First-principles data

Formula	System	Method	Remark	Result
2L H-MoTe2 (parallel, AbA BcB → AbA CaC sliding)	under -2% biaxial strain, stacking listed bottom to top, anions in uppercase	optB86b-vdW	not checked against measurements; sensitive to the choice of valence shells	interlayer binding energy 24.93 meV/Å²; sliding barrier 19.71 meV per unit cell; sliding barrier per area 1.914 meV/Å²; peak interlayer shear stress 488 MPa
*CH3OH → *CH3O + *H on the Co/Si-terminated CoSi2(110) facet	-	rev-vdW-DF2	-	O-H distance in the transition state (breaking bond) 1.27 Å; magnitude of the transition state's imaginary frequency (rigid slab) 1229 cm-1; net Bader charge on the adsorbate in the transition state -0.42 e; zero-point correction to the forward barrier -0.20 eV